DFT results

Compound  System  Functional  Remark  Infrared intensity per cell for polarization perpendicular to the surface [km/mol]
β-Si3N4(0001) with 6.0 NH2/nm² and 6.0 NH/nm²  band of the antisymmetric N-H stretch of weakly hydrogen-bonded NH2 bonded to Si (4 modes per cell) at the reacting site before the step N-H* + SiMe3(NMe2) → N-SiMe2(NMe2)* + CH4, 1.5 nm² per periodic cell  r²SCAN+rVV10  not checked against measurements  14
amorphous SiO2 with 4.1 OH per nm²  band of the Si-O stretch of OH bonded to Si (mixed with the motion of the slab's own bonds; one mode per cell) at the reacting site after the step O-H* + (O)2HfCl2* → (O)3HfCl* + HCl (earlier: HfCl4 binds at O-H and loses Cl as HCl, then the grafted group loses Cl as HCl to another O-H), 1.5 nm² cell  r²SCAN+rVV10  not checked against measurements; one small patch, and a learned potential made the glass; the product may have lower forms  26